| Compound | Case | Functional | Remark | Result |
|---|---|---|---|---|
| amorphous HfO2 with 6.7 OH per nm² | C atom (bonded to 3 H and B; one of 3 alike) of intact adsorbed BMe3, coverage 0.84 per nm² | HSE06 ΔSCF on r2SCAN+rVV10 geometries | not checked against measurements; one small patch, and a learned potential made the glass | core-level C 1s binding-energy shift (relative to C bonded to 3 H and B in gaseous BMe3) -2.43 eV |
| HBr adsorbed on α-quartz SiO2(10-10) with 7.6 vicinal silanols per nm² | coverage 0.76 per nm², intact | r2SCAN+rVV10 | - | smallest H-acceptor separation among adsorbate-donated Br-H···O hydrogen bonds 1.63 Å; largest Br-H bond length change upon adsorption 0.062 Å |
| hydroxylated α-Al2O3(0001), with 15.3 bridging OH per nm² | band of the symmetric Mo-F stretch of F bonded to Mo (one mode per cell) at the reacting site after the step O-MoF5* + H2O → O-MoF4(OH)* + HF (earlier: MoF6 binds at O-H and loses F as HF), 1.4 nm² cell | PBEsol | such values missed their lab check in r2SCAN+rVV10; the product may have lower forms; less sure, as it couples to atoms that were held | harmonic vibrational wavenumber ν̃ 628 1/cm |
| Si(110), with one H on each top Si atom, then modified (added HF: 1.6 per nm²) | recoil ejection of SiHF2 from the surface, kick along the outward normal to the group SiHF2 as a whole, which has 1 Si-Si bond to the surface and whose Si lies 0.91 Å below the highest atom, 1.25 nm² cell at 0 K | HSE06 on r2SCAN geometries | the same calculation in r2SCAN missed its lab check on differences between elements' cohesive energies | ΔE for removal of neutral SiHF2 to infinity (all atoms frozen) 2.96 eV |